DFT results

Calculations on a dilute Ca solute in Hf<sub>5</sub>N<sub>2</sub> (space group C2/c, No. 15) with DFT-r2SCAN yield a heat of solution of Ca of 1.77 eV, a heat of solution of Ca at saturation of 1.77 eV and a change of volume by one atom of Ca of 5.5 Å³. Calculations on a dilute Ca solute in Hf<sub>3</sub>ZrN (space group Cm, No. 8) with DFT (LDA) yield a heat of solution of Ca of 1.30 eV, a heat of solution of Ca at saturation of 1.30 eV and a change of volume by one atom of Ca of 5.1 Å³.